DFT results

GaCoF6 [No. 148]; LDA+U; total magnetic moment per atom: 0.5 μB per atom
LaEuMn2O6 [No. 123]; HSE06; total magnetic moment per atom: 1.4 μB per atom
In2VF6 [No. 12], spins alternating (110) planes; PBE0; total magnetic moment per atom: 0.0 μB per atom
Co2Al3 [No. 139]; vdW-DF-C09; total magnetic moment per atom: 0.1 μB per atom
FeNi6Cu [No. 123]; PBEsol; total magnetic moment per atom: 0.7 μB per atom
cubic Laves phase TaCo2; LDA; total magnetic moment per atom: 0.0 μB per atom
Mn2Fe3Co2 [No. 8], +3.6% shear strain between [010] and [001]; PBEsol; total magnetic moment per atom: 1.7 μB per atom
Nb5TiC3N3 [No. 156]; r2SCAN; total magnetic moment per atom: 0.1 μB per atom
Fe4Ir2GaSn [P-4m2], on the lattice of Fe4Ir2GaGe; MVS; total magnetic moment per atom: 1.5 μB per atom
FeNiP [No. 189]; PBEsol; total magnetic moment per atom: 0.4 μB per atom
ordered CuSn0.5Si0.5F6 [No. 2]; r2SCAN; total magnetic moment per atom: 0.1 μB per atom
ZnNi5 [No. 189], on the lattice of MgNi5; MS-PBEl; total magnetic moment per atom: 0.4 μB per atom
Cu2MnSiSSe3 [No. 8], on the lattice of Cu2CdSiSSe3; PBE0; total magnetic moment per atom: 0.6 μB per atom
Fe5Co2 [C2/m]; PBEsol; total magnetic moment per atom: 2.3 μB per atom
Fe2CoAlC [No. 123], at 1.5 GPa; PBEsol; total magnetic moment per atom: 0.4 μB per atom
LaCuSb2O7Cl [No. 123], at 3 GPa; r2SCAN; total magnetic moment per atom: 0.1 μB per atom
mu-Fe7Mo6; r2SCAN; total magnetic moment per atom: 0.9 μB per atom
Cr4Ge2CN [P-3m1], spins ferromagnetic; PBEsol; total magnetic moment per atom: 0.1 μB per atom
CoPd5 [Cmmm]; optB88-vdW+SOC; total magnetic moment per atom: 0.6 μB per atom
Ni9AuSn2 [No. 123]; LDA; total magnetic moment per atom: 0.0 μB per atom
Ni2V2O7 [No. 15]; HSE06 (remark: not the ground state); total magnetic moment per atom: 0.4 μB per atom
TaFe4Zn [No. 216]; PBEsol; total magnetic moment per atom: 0.9 μB per atom
MnPtCu2 [No. 123], at 5 GPa; PBEsol; total magnetic moment per atom: 1.1 μB per atom
MnRuP [No. 189]; r2SCAN (remark: not the ground state); total magnetic moment per atom: 1.4 μB per atom